First-principles data

## SrHfTeO6 [P-31c, No. 163]
DFT-r2SCAN results
remark: without LO-TO splitting
top zone-centre optical mode: 691 1/cm